Simulation summary

Compound & Case & Theory & Remark & Atoms-in-molecules (AIM) charge on the Zn undergoing attack [e] & Bader charge of the leaving oxygen [e] & Bader charge of the molecule-derived N [e] & Partial charge (Bader) on the transferred H [e] \\
\hline
amorphous-phase Zn$_2$SiO$_4$ & reaction Zn-O + NH3 → Zn-NH2 + H-O of one molecule with one Zn-O bond, at one 2.01 Å bond picked for a low transition state and for a low product, with the attacked Zn bonded to 4 O, and the leaving O to 1 Si and 2 Zn at angles of 94° and 143° to the bond, at the transition state & r²SCAN+rVV10 & a learned potential made the glass; other bonds change too; leaves out any barrier to the bond's final parting & 1.33 & -1.48 & -1.38 & 0.62 \\